Calculated properties

When an O vacancy with added NH near the interface of SiO2 on the polar faces of 4H-SiC (model 3) (0.8 Å into the amorphous SiO2 from interface 1, the Si face, (0001), of 4H-SiC against SiO2) is calculated with r2SCAN (remark: one site in one model; shallow levels aren't counted), the stable charge state q for all Fermi levels in the 4H-SiC gap is 0.00 e. When a Ga atom (bonded to 5 O at 1.86 to 2.01 Å) in amorphous mixed oxide of indium, gallium and zinc in the atomic proportions 3:1:1 (defect-free, quenched sample 7) is calculated with HSE06 on r²SCAN geometries (remark: such values missed their lab check; a learned potential made the glass), the C_Q(⁷¹Ga) is -10.1 MHz. When Si on La's site next to interstitial O in hexagonal La2O3 (P-3m1) (charge +2, spin 1/2, about Cs symmetry, nucleus: La with 7 O at 2.33 to 2.69 Å, 3.55 Å from the atom with the most spin) is calculated with HSE06, the site spin magnetisation (Voronoi-cell integration) is 0.007 electrons, the local s-channel spin population (PAW-sphere projection) is 0.001 electrons, the Np↑ − Np↓ in the atom's PAW sphere is 0.004 electrons and the f-projected spin magnetization within the atom's PAW sphere is 0.001 electrons. When the complex formed by yttrium-site hafnium and yttrium-site germanium in cubic yttrium oxide (charge -1, spin 1/2, on the Y site with 6 O at a mean 2.28 Å and the Y site with 6 O at a mean 2.28 Å, about C1 symmetry, nucleus: O with 3 Y at 2.18 to 2.24 Å, 2.95 Å from the atom with the most spin) is calculated with PBEsol on HSE06 geometries, the isotropic ¹⁷O hyperfine constant A_iso is -8.70 MHz, the uniaxial hyperfine constant b of the oxygen-17 nucleus (A∥ = a + 2b) is -2.59 MHz, the ¹⁷O CQ is -0.85 MHz and the site spin magnetisation (Voronoi-cell integration) is 0.024 electrons. When the vapor-phase protonolysis of Ti(CH3CH(CH3)O)4 with HCl, yielding Ti(CH3CH(CH3)O)3Cl + CH3CH(CH3)OH is calculated with r²SCAN-D4//ωB97X-D3(BJ) (remark: the same calculation in ωB97M-V missed its lab check on activation energies; the saddle lies below the separated products), the activation enthalpy ΔH‡ at 298 K for the singlet pathway from isolated reactants is -42.4 kJ/mol. We ran RPBE on migration of B interstitials along the (011) twin boundary in NiSi with the MnP structure (remark: not checked against measurements) and found that its defect segregation energy, E_seg, from the NiSi bulk to the boundary (negative for attraction) is -0.46 eV. We ran harmonic transition-state theory on rev-vdW-DF2 on the reaction Ir(hfac)(CO)2* + H* → Ir(CO)2* + Hhfac* on Ir(100) (Hhfac: hexafluoroacetylacetone (enol), hfac: hexafluoroacetylacetonate) (remark: this method missed its lab check on barriers; the saddle is only one stage's, and another may be higher; the barrier may be too low, as DFT didn't follow the whole path; DFT didn't follow the whole path) and found that its log10 of the forward reaction rate per site in s⁻¹ at unit coverages and 200 °C is 2.4, its log10 of the forward reaction rate per site in s⁻¹ at unit coverages and 300 °C is 4.4, its log10 of the forward reaction rate per site in s⁻¹ at unit coverages and 400 °C is 5.7 and its log10 of the reverse rate constant in s⁻¹ at 300 °C, per site at unit coverages is 0.3. When the etch step (*Ge)GeI3 → *GeI + GeI2(g) (GeI2 leaving; once the site has reacted with 2 HI) on (2×1)-reconstructed Ge(100) surface with each dimer atom capped by a single H (1.28 nm² cell) is calculated with r²SCAN+rVV10, the zero-point energy change from initial to transition state is -0.02 eV. We ran DD-r²SCAN on the complex formed by silicon-site carbon and silicon-site aluminum in low quartz (silica) (in its lowest form at each charge) (remark: not checked against measurements) and found that its relaxation volume (charge state +1, electron reservoir at the VBM) is -2.6 Å^3 and its relaxation volume in charge state +1 with the Fermi level at the conduction band minimum is 18.1 Å^3. We ran r²SCAN+rVV10 on Zr(NEtMe)4 adsorbed on bare GaN(10-10) (coverage 0.55 per nm², intact) (remark: partly dissociated, with a bond stretched by over 18%) and found that its q_ads (Bader, net) is 0.14 e and its shift in the local vacuum level above the surface upon adsorption is -1.02 eV. We ran RPBE on rescaled rev-vdW-DF2 geometries on subsurface O_i at the Ni-terminated δ-Ni2Si(100) surface (axes b < a < c, 1.9 O atoms/nm², most stable site 2.15 to 4.3 Å deep) (remark: the same calculation in rev-vdW-DF2 missed its lab check on pure metals) and found that its energy with respect to surface-adsorbed O is 2.88 eV. When an O atom (bonded to 4 In; 3.11 Å from the defect) at an O vacancy holding one H (charge +1; as H on metal; the missing O was bonded to 3 In; nearest metals In at 2.1 Å, In at 2.2 Å, In at 2.9 Å, In at 3.7 Å and In at 3.7 Å) in amorphous mixed oxide of indium, gallium and zinc in the atomic proportions 4:1:1 is calculated with LAK on r²SCAN geometries (remark: such values missed their lab check; a learned potential made the glass), the ¹⁷O NMR quadrupolar coupling parameter C_Q is 2.24 MHz. We ran PBEsol on an ordered alloy with Ge on 1 of 16 Ru sites in Ru (P63/mmc) (neutral Ru15Ge cell of symmetry P-6m2) and found that its lattice constant a_avg expressed for the parent unit cell is 2.696 Å and its c_avg (host-cell basis) is 4.254 Å. We ran r2SCAN on the complex formed by a native oxygen interstitial and indium-site hafnium in IGZO (P2/m, No. 10) (with its cations ordered, on the In site with 6 O neighbours at a mean 2.19 Å, net spin 1 μB at charge +2 and 0 μB at charge +1) (remark: one charge would lose its carrier to a band; such barriers missed their lab check, and real ones can be far lower) and found that its classical electron trapping barrier from configuration-coordinate potential energy curves, defect charge +2 before capture is 0.15 eV. When a Zn atom (bonded to 3 O; to 4 O without the defect; 3.83 Å from the defect) at an O vacancy holding one H (charge -1; as H on metal; the missing O was bonded to 4 In; nearest metals In at 1.7 Å, In at 1.8 Å, In at 2.2 Å, In at 2.4 Å and Zn at 3.2 Å) in amorphous mixed oxide of indium, gallium and zinc in the atomic proportions 5:1:3 is calculated with HSE06 on r²SCAN geometries (remark: such values missed their lab check; a learned potential made the glass; it may ionize in a larger cell; metals trap two of the electrons, and in HSE06 such forms are almost never as stable as charge +1), the ⁶⁷Zn NMR quadrupolar coupling parameter C_Q is 46.6 MHz. We ran B3LYP-D4/C-PCM on the aqueous cleavage of the Ti-N bond of Ti(OH)3-NHTi(OH)3 (a cluster model of the oxidised surface of a nitride of Ti) by H2O2 (keeping its O-O bond) (3 further explicit waters, etchant at 1 mol/L, a path on which the metal first binds the new group) (remark: this method missed its lab check; the metal has fewer neighbors than in many solids, so may react far more easily than its film; the metal may hold too few waters; ωB97M-V's barriers on metals are below measured ones; forms with a further bridge, which can be much lower, were left out) and found that its increase in Gibbs energy at 25 °C across the pair of points setting the barrier in ωB97M-V is 33.9 kJ/mol. We ran ωB97M-V/SMD//B3LYP-D4 on the aqueous cleavage of the Si-O bond of Si(OH)2-O in the ring Si(OH)2O(SiH2O) (a cluster model of strained SiO2) by HF with H3PO4 (3 further explicit waters, etchant at 1 mol/L, its parts already together, associative path) (remark: this method missed its lab check) and found that its free energy of the pre-reaction complex with respect to the isolated reactants at 25 °C is 16.1 kJ/mol, its ΔG‡(TS1) vs. separated reactants (Si–F formation + H transfer, 25 °C) is 22.3 kJ/mol, its Gibbs free energy change for forming the intermediate adduct from the separated reactants at 25 °C is -17.9 kJ/mol and its Gibbs energy ΔG of the post-reactive complex relative to the reactants at infinite separation (25 °C) is -96.3 kJ/mol. When HNMe2 adsorbed on chlorinated α-Al2O3(0001), with 5.1 terminal Cl and 5.1 bridging OH per nm² (coverage 0.73 per nm², intact) is calculated with r²SCAN+rVV10 (remark: not checked against measurements; distant slab atoms move, so it may depend on the cell's size; at best metastable, as a reacted form is lower in r2SCAN+rVV10), the binding energy to the surface (negative if bound) is -1.10 eV. We ran RPBE//rev-vdW-DF2 on the decomposition of adsorbed MoBr3 to adsorbed MoBr2 and adsorbed Br on silicon-terminated Mo3Si(110) with 17.7 preadsorbed silicon atoms per square nanometer (1.35 nm² cell) (remark: this method puts whole depositions too far uphill; the surface itself rearranges; an adsorbed state may be short-lived; the search may have missed a lower arrangement of the layer) and found that its ΔE of reaction with adsorbates at infinite separation is -0.25 eV. When the aqueous etch step in which F⁻ breaks the Si-O bond of Si(OH)3-OH (6 further explicit waters, etchant at 1 mol/L, associative path) is calculated with r²SCAN-D4/SMD//B3LYP-D4 (remark: this method missed its lab check), the Gibbs free energy barrier at 25 °C (largest rise from the reactants or any preceding minimum) is 60.9 kJ/mol and the log10 of the Eyring rate constant per bond (s⁻¹) at 25 °C and 1 M etchant is 2.1. We ran r2SCAN on a Si-site vacancy close to the interface of a HfO2/SiO2 bilayer on Si(110) (6.5 Å into the Si from interface 1, the upper (110) face of Si against SiO2, at a site bonded to 4 Si) (remark: one site in one model; shallow levels aren't counted; a nearby site is lower; a lower state of another sort isn't counted; a broken-symmetry spin state) and found that its most stable defect charge state with the Fermi energy at the top of the silicon valence band is 1 e and its thermodynamically stable charge state for EF at the Si CBM is -2 e. We ran DLPNO-CCSD(T)/CBS//B3LYP-D4 plus ωB97M-V/SMD solvation on the aqueous cleavage of the Si-Si bond of SiH2(NH2)-SiH3 (a cluster model of silicon-rich nitride) by F⁻ (3 further explicit waters, etchant at 1 mol/L, associative path) (remark: this method missed its lab check) and found that its Gibbs free energy of the third intermediate (adduct) relative to the separated reactants at 25 °C is 29.6 kJ/mol, its Gibbs energy of the fourth transition state relative to the separated reactants (Si-Si breaks, 25 °C) is 51.9 kJ/mol, its Gibbs energy of the fourth intermediate relative to the separated reactants, with the bond broken and a new group on the center, 25 °C is 8.2 kJ/mol, its ΔG(TS5) vs. separated reactants (H transfer, 25 °C) is 18.9 kJ/mol and its Gibbs energy ΔG of the post-reactive complex relative to the reactants at infinite separation (25 °C) is -73.7 kJ/mol. We ran HSE06 on r²SCAN geometries on an O atom (bonded to 1 In and 3 Zn at 1.97 to 2.14 Å) in amorphous In-Ga-Zn oxide (In:Ga:Zn = 1:1:4) (defect-free, quenched sample 6) (remark: such values missed their lab check; a learned potential made the glass) and found that its ¹⁷O NMR quadrupolar coupling parameter C_Q is -2.20 MHz. When a substitutional molybdenum atom in diamond (carbon) (charge -1, spin 1/2, about D2d symmetry, nucleus: Mo with 12 C at 1.86 to 2.59 Å, part of the defect and with the most spin) is calculated with DD-PBE0 on HSE06 geometries, the site spin magnetisation (Voronoi-cell integration) is 0.708 electrons. When the reaction Mo(CH2CHCH2)Cp(CO)2* → Mo(cyclo[CCHCHCHCH])(CH2CHCH2)(CO)2* + H* on Mo(110) is calculated with harmonic transition-state theory on r²SCAN+rVV10//rev-vdW-DF2 (remark: the same calculation in rev-vdW-DF2 missed its lab check on barriers; an adsorbate's ring lies on the surface, and has nearly left its metal; it probably has a faster way to split), the log10 of the reverse rate constant in s⁻¹ at 300 °C, per site at unit coverages is -3.9. When vacancy-assisted iridium migration in titanium carbide (Fm-3m, No. 225) (on C's site, paired with a vacancy of C) is calculated with optB86b-vdW on r²SCAN geometries (remark: the same calculation in r2SCAN missed its lab check), the Q at fixed vacancy concentration is 1.98 eV. When Hf0.5Zr0.5O2 (polar orthorhombic, Pca2_1) with La on 6.25% of cation sites and O-site vacancies of which 1.56% of O sites are compensating and 3.12% uncompensated (stress-free, one quasi-random Hf15Zr15La2O61 cell) is calculated with r2SCAN (remark: not checked against measurements), the computed band gap (counting any defect levels) is 0.65 eV. When vacancy-compensated HfO2:Sr (space group Pca21, 6.25 at.% Sr on a cation basis, 3.12% of O sites empty, dopants filling neighboring cation planes ⊥ c in turn) (stress-free, Hf30Sr2O62 cell, uniform polarization reversal with the polar and spacer layers swapping roles) is calculated with HSE06 on r²SCAN+rVV10 geometries (remark: not checked against measurements), the ferroelectric switching energy barrier is 88.3 meV per formula unit. We ran r²SCAN with HSE06 band edges on aluminum-site bismuth in ScAl7N8 (scandium aluminum nitride) (Cm, No. 8) (an ordered alloy, on the 2a site with 4 N neighbours at a mean 1.91 Å, in the growth that favours it most, with chemical potentials relative to the elements of 0 eV for Bi and -2.23 eV for Al) (remark: the host itself is unstable; the chemical potentials are unsure; not checked against measurements) and found that its E_form (EF at midgap) is 4.55 eV. We ran r²SCAN on HSE06 geometries on the complex formed by zirconium-site strontium and oxygen-site carbon in baddeleyite (zirconia) (charge -1, spin 1/2, on the O site with 3 Zr at a mean 2.09 Å, about C1 symmetry, nucleus: C with 1 O at 1.44 Å and 2 Zr at 2.16 to 2.27 Å, part of the defect and with the most spin) (remark: in a test radical the isotropic part was over 25% off the all-electron value) and found that its A_iso(¹³C) is 138 MHz and its ¹³C anisotropic hyperfine parameter b (A∥ = a + 2b) is 63.3 MHz. We ran PBEsol on r²SCAN+rVV10 geometries on a t-Hf0.5Zr0.5O2 (101) slab in vacuum (P42/nmc, 6 cation layers) (indexed on a 3.6 × 3.6 × 5.2 Å cell, Hf and Zr in alternate planes, bare, doped with 2 Dy for Hf and 1 O vacancy per 45 Å² cell, dopants in the outermost cation layer) (remark: the same calculation in r2SCAN+rVV10 missed its lab check; the doped film is only metastable; the doped film is only metastable with the dopants in the middle; includes a rearrangement of a face with the dopants in the middle) and found that its Dy segregation energy relative to the film center, negative when favorable is -0.532 eV per Dy. We ran DD-r²SCAN on the complex formed by hafnium-site tantalum and hafnium-site magnesium in ferroelectric orthorhombic hafnium oxide (in its lowest form at each charge) (remark: the supercell may bias an open shell's anisotropy; not checked against measurements) and found that its minimum eigenvalue of the elastic dipole tensor P(q = -2), electron chemical potential at the VBM (positive for a defect that expands the host) is -3.0 eV, its intermediate principal value of the elastic dipole tensor (positive = expansive) for charge state -2, Fermi level at the VBM is 3.3 eV and its elastic dipole tensor, max. principal value (q = -2, EF at VBM, > 0 for expansion) is 6.8 eV.